{"compound": "Au4SiO4", "space_group": "P4_2/n", "method": "HSE06", "theoretical band gap [eV]": 1.80}
{"compound": "MgCd2HgTe4", "space_group": "P3m1", "system": "(11-20) surface, 4.6 Å film", "method": "HSE06", "theoretical smallest direct gap [eV]": 2.944}